At the r2SCAN+rVV10 level, an inhibitor layer of aniline (bound by aniline → C6H6N* + H*, opening a bond of the surface) on non-crystalline Si3N4 with areal densities of 4.3 F and 4.3 NH per square nanometre (supercell area of 1.16 nm²) (remark: this method missed its lab check on layers' densities and losses; one patch of a glass that a learned potential made; the slab has a lower form; this layer may not form) shows a ΔE_rxn per added molecule, 0 → 0.9 nm⁻² of -1.58 eV, a ΔE_rxn per added molecule, 0.9 → 1.7 nm⁻² of -1.28 eV, a ΔE_rxn per added molecule, 1.7 → 2.6 nm⁻² of -1.26 eV, a ΔE_rxn per added molecule, 2.6 → 3.4 nm⁻² of -0.93 eV and a ΔE_rxn per added molecule, 3.4 → 4.3 nm⁻² of -0.50 eV.
According to r2SCAN+rVV10, a surface N atom (bonded to 2 H and Si, and to Hf of the adsorbate; donating an H bond to N; 0.4 Å below the adsorbate-free surface's top heavy atom) beside the adsorbed product of the step N-H* + Hf(NEtMe)4 → N-Hf(NEtMe)3* + HNEtMe on α-cristobalite SiO2(101) with 4.9 NH2 per nm² (coverage 0.61 per nm²) (remark: one of several forms of this termination; the surface is metastable, as it has a lower form; the product may have lower forms) has a shortest N–H bond length of 1.02 Å, a longest N–H bond length of 1.03 Å, a r(N-Si) of 1.76 Å, a substrate–adsorbate bond distance d(N–Hf) of 2.62 Å and a H-to-acceptor separation in the H bond donated to nitrogen of 2.37 Å.
According to rev-vdW-DF2, loss of one H atom from adsorbed TiHBr3 to the surface, forming TiBr3* and H*, on Al-terminated Al3Ti(110) (remark: this method puts whole depositions too far uphill; the program warned about an electronic state) has a reaction energy with each species adsorbed separately of 0.35 eV.
At the ωB97M-V//ωB97X-D3(BJ) level, gaseous ZnI (name: zinc monoiodide) (remark: not checked against measurements; probably a little low, as the bonds to iodine come out too short) shows a vertical first electron affinity of 1.97 eV and a vertical detachment energy (VDE) of the anion of 2.65 eV.
According to r²SCAN, SiGe (F-43m) with Bi on 3.12% of the Si sites (7.3×10²⁰ cm⁻³) (ordered alloy, periodic array of neutral dopants, at the undoped r2SCAN lattice) (remark: the same calculation in HSE06 missed its lab check) has a SOC-induced change in the optical effective mass (undoped host, rigid-band approximation, same electron concentration) of 0.0 %.
According to r2SCAN+rVV10, a free-standing (001) film of 6 cation layers cut from polar orthorhombic (Pca21) HfO2 (polar axis c, with 2 × (O added as a peroxide) on each face per 26 Å² cell, faces named by its polarization as cut) (remark: not checked against measurements; the film left that phase as it relaxed, and what it became depends on the search) has a cation sublattice layer spacing L1–L2 (L1 at the positive face of the polarization P) of 2.626 Å, a cation sublattice layer spacing L2–L3 (L1 at the positive face of the polarization P) of 2.624 Å, a cation sublattice layer spacing L3–L4 (L1 at the positive face of the polarization P) of 2.618 Å, a cation sublattice layer spacing L4–L5 (L1 at the positive face of the polarization P) of 2.623 Å and a cation sublattice layer spacing L5–L6 (L1 at the positive face of the polarization P) of 2.626 Å.
At the GGA-PBEsol level, polar orthorhombic ZrO2 (space group 29) with a cation-site C fraction of 6.25% (at zero stress, single quasirandom Zr30C2O64 supercell without domain walls, tensor axes: 1 long axis, 3 along P (P = 0 in fluorite)) (remark: not checked against measurements) shows a piezoelectric modulus d33 of -0.6 pm/V, a piezoelectric modulus d31 of -2.5 pm/V, a piezoelectric modulus d32 of -2.5 pm/V, a piezoelectric modulus d15 of -2.8 pm/V, a piezoelectric modulus d24 of 8.7 pm/V and a film piezoelectric modulus d33,f under substrate clamping, along c of -2.28 pm/V.
According to LC-ωPBE-D3(BJ)/SMD//B3LYP-D4, the formation of Si(OH)4 and SnCl(OH)3 from HCl and Sn(OH)3(OSi(OH)3) in an aqueous medium (solutes in molecular (undissociated) form, 1 M in pure water, implicit solvation only) (remark: checked against only a few measurements) has a Δ_rG(25 °C) of -56.2 kJ mol⁻¹.
At the PBE0-D3(BJ)/SMD//B3LYP-D4 level, the cleavage of the Si–Ge bond by HF in water for the SiH(GeH3)F-GeH3 cluster model of SiGe (microsolvated by 3 extra waters, 1 mol/L etchant, associative route) (remark: this method missed its lab check) shows a Gibbs free energy of the reactant complex relative to the separated reactants at 25 °C of 29.9 kJ mol⁻¹, a Gibbs free energy difference ΔG at 25 °C of transition state 1 (Si-F formation accompanied by H transfer) with respect to the sum of the isolated reactants of 31.2 kJ mol⁻¹, a ΔG for forming the first intermediate, an adduct, from the separate reactants at 25 °C of 27.5 kJ mol⁻¹, a relative free energy of TS2 at 25 °C (Si-Ge cleavage, separated reactants taken as zero) of 75.9 kJ mol⁻¹, a Gibbs free energy change at 25 °C from the separated reactants to the second intermediate, with the bond broken and a new group bonded to the central atom of 63.6 kJ mol⁻¹ and a relative Gibbs energy of the third transition state (hydrogen transfer, 25 °C, separated reactants = 0) of 87.8 kJ mol⁻¹.
At the r2SCAN+rVV10 level, the reaction Cl* + H* → HCl(g) (recombinative desorption) at the two atoms of one dimer (Si-Cl and Si-H) on H-terminated Si0.75Ge0.25(001)-(2×1) apart from the reaction site, pseudomorphically strained to Si (−1.0%) (surface supercell of 2.36 nm²) (remark: one random arrangement of the alloy; the saddle may be that of another motion) shows a ΔE_ZPE of activation of -0.05 eV.
At the DFT-LDA level, a bilayer of α-In2Se3 (fourfold side up) on α-In2Se3 (fourfold side down) midway between AbBcA BaCcB and AbBcA CbAaC stacking (out-of-plane pressure of 2 GPa, stacking labeled bottom to top, anions in uppercase) (remark: not checked against measurements; a layer's own planes slip at some shifts, so it may keep its form only by symmetry) shows an energy (enthalpy) relative to AbBcA BaCcB stacking of 48.62 meV per unit cell and a vertical separation between the closest atomic planes of neighboring layers of 2.680 Å.
According to TASK on r2SCAN geometries, bulk SnO2 (P42/mnm) in which Ti substitutes for 4.17 mol% of the Sn (dopant density 1.1×10²¹ cm⁻³) (neutral dopants in a periodic supercell, undoped r2SCAN lattice parameters, without SOC) (remark: not checked against measurements) has a mean energy of the second-lowest Ti d level in the conduction band (above the valence band edge) of 3.86 eV, a bottom of the second-lowest Ti d level in the conduction band (above the valence band edge) of 3.79 eV, a top of the second-lowest Ti d level in the conduction band (above the valence band edge) of 3.90 eV, a filling of the second-lowest Ti d level in the conduction band of 0.0 % and a share on Ti of the second-lowest Ti d level in the conduction band of 85 %.
At the r²SCAN level, the Sn_i defect in dititanium nitride [P4_2/mnm] (remark: not checked against measurements) shows a dissolution energy of Sn, referenced to bulk Sn of 6.29 eV.
According to r2SCAN+rVV10, the reaction triazole → C2H2N3* + H* (by N-H scission; triazole = 1,2,4-triazole) on bare Ru(0001) (1.01 nm² cell) has a N–H separation at the saddle point for the bond that breaks of 1.27 Å and a lower bound on the imaginary frequency of the transition state of 1043 cm^-1.
At the r²SCAN level, one N atom replacing one O atom in amorphous In-Zn oxide (In:Zn atomic ratio 1:1) (charge +1, as N bonded to an O, with O bonded to Zn at 2.04 Å, In at 2.12 Å, and N bonded to Zn at 1.96 Å, In at 2.15 Å, In at 2.26 Å) (remark: a learned potential made the glass) shows an O–N bond distance of 1.528 Å, a highest harmonic frequency from a partial Hessian of the defect atoms only of 770 cm^-1, a net Bader charge of that oxygen atom of -0.91 e and a net Bader charge of that nitrogen atom of -0.91 e.
At the PBE0-D3(BJ)/SMD//B3LYP-D4 with no outer waters and a literature proton hydration energy level, the conversion of aqueous [Pb(NH3)(H2O)5]²⁺ to [Pb(NH3)(OH)(H2O)2]⁺ and H⁺ accompanied by loss of 2 H2O molecules (remark: the same calculation in ωB97M-V/SMD missed its lab check; the method's mean absolute error on like measurements is 4.1 log units) shows a pK_a at 25 °C of 6.0.
According to HISS, nitrogen substituting for oxygen in amorphous indium gallium zinc oxide (In:Ga:Zn = 1:2:1) (O site, d(O–Zn) = 1.93, 1.94, 2.01 Å and d(O–Ga) = 2.02 Å in the defect-free cell) (remark: a learned potential made the glass; not checked against measurements, and a related check on crystals missed; a single hole may be bound too weakly; one site in one model) has an E_c − ε(+/0) of 1.60 eV, an E_c − ε(0/−) of 1.18 eV, an ε(+/0) − E_v of 1.89 eV and an ε(0/−) − E_v of 2.32 eV.
At the PBEsol on HSE06 geometries level, a vacancy of O in wurtzite ZnO [P63mc] (charge +1, spin 1/2, about C3v symmetry, nucleus: Zn with 3 O at 1.92 Å, 3.41 Å from the atom with the most spin) (remark: this charge is never the stable one; the isotropic part lacks core polarization) shows an a_iso(⁶⁷Zn) of 37.9 MHz and a ⁶⁷Zn dipolar hyperfine coupling T (A∥ = a_iso + 2T) of 4.00 MHz.
At the r2SCAN+rVV10 level, an unsupported 8-cation-layer (110) slab cleaved from ferroelectric o-Hf0.5Zr0.5O2 (Pca21) (P along c, Hf and Zr ordered on alternate planes, F substituted for 2 O per 37 Å² on each face, 2 F per O removed) (remark: not checked against measurements) shows a surface excess stress parallel to the cell edge of length 5.06 Å (positive values indicate tension) of -1.07 N/m, a diagonal component of the surface stress tensor perpendicular to the 5.06 Å lattice vector (tension taken as positive) of -0.99 N/m and a magnitude of the shear component of the surface stress along the 5.06 Å axis of 0.00 N/m.
At the B2GP-PLYP-D3(BJ)//ωB97X-D3(BJ) level, the gas-phase electron-impact dissociative ionization e + SeHF → SeH⁺ + F + 2e (remark: not checked against measurements) shows a thermochemical onset at 0 K of 12.92 eV.
At the r2SCAN+rVV10 level, the reaction Si2H6(g) + H* → SiH3* + SiH4(g) (exchange with a surface group; the molecule's Si atom gives one of its own H atoms to the leaving group, and takes the surface's) at a surface Si atom on H/Si(001)-(2×1) with ε∥ = −1.5% (surface supercell of 2.29 nm²) shows a zero-point vibrational energy (ZPVE) correction to the barrier height, measured from the adsorbed state of -0.05 eV, a change in the transition-state energy on including ZPE, versus separated reactants of -0.01 eV, a ZPE correction to the adsorption energy of the unreacted adsorbed state of 0.04 eV and a zero-point vibrational contribution to the energy of reaction, from isolated reactants to isolated products of -0.01 eV.
According to r²SCAN, an O atom (bonded to 3 Ga; 2.41 Å from the defect) at interstitial H (charge -1; as H on metal; nearest metals Ga at 1.5 Å, Ga at 2.3 Å, Ga at 3.0 Å, Ga at 3.4 Å and Ga at 3.5 Å) in amorphous Ga2O3 (remark: not checked against measurements; a learned potential made the glass; usually not the lowest form at this charge; includes a lasting rearrangement of the glass; without the cell's charged background, about 0.2 eV higher per unit of positive charge; with the core hole its sign may differ) has a ΔE_B(O 1s, initial state) with respect to the pristine-film O average of -0.34 eV and a change in the atom's initial-state O 1s binding energy on introducing the defect of -0.43 eV.
At the rev-vdW-DF2 level, the band of the bend of OH bonded to two Al (the 2nd highest in wavenumber of 3 such; one mode per cell) at the reacting site before the step O-H* + MoF6 → O-MoF5* + HF on hydroxylated α-Al2O3(0001), with 15.3 bridging OH per nm² (1.4 nm² cell) (remark: not checked against measurements; less sure, as it couples to atoms that were held) shows an infrared intensity per cell for polarization perpendicular to the surface of 0.0 km/mol.
According to r²SCAN, an In atom (bonded to 5 O; 3.49 Å from the defect) at an O vacancy holding two H (charge +2; as one H on metal and a hydroxyl; the missing O was bonded to 3 In; nearest metals In at 2.0 Å, In at 2.1 Å, In at 2.3 Å, Zn at 3.1 Å and In at 3.2 Å) in InGaZnO4 with an amorphous structure (remark: not checked against measurements; a learned potential made the glass; without the cell's charged background, about 0.2 eV higher per unit of positive charge; with the core hole its sign may differ) has a ΔE_B(In 1s, initial state) with respect to the pristine-film In average of 0.24 eV and a change in the atom's initial-state In 1s binding energy on introducing the defect of -0.02 eV.